Task: estimate the DFT-HSE06 result for a (100)-oriented surface of Ir2S3 (diiridium trisulfide) (No. 60) (S-terminated, with Ir beneath, from the bulk band edges).
Answer: conduction band minimum below the vacuum level 3.81 eV

Task: estimate the DFT-r2SCAN result for the (111) surface of Ti2Co6B (Fm-3m) (ending in TiCo3 over B).
Answer: tensile surface stress τ averaged over in-plane directions 1.4 N/m

Q: What does r2SCAN with HSE06 band edges give for a V_{Si} center in Ca3SiO (No. 74) (in the growth that favours it most) (remark: further charges may be stable)?
A: The formation energy ΔEf with the Fermi level at the center of the bandgap is 1.20 eV.

Q: What does DFT-r2SCAN give for the (0001) surface of Hf3TaC4 (R-3m) (ending in C over Ta and, on the other side, ending in Hf over C, Hf, C and Hf)?
A: The mean E_surf is 4.93 J/m2 and the mean direction-averaged surface stress (tensile positive) is -1.2 N/m.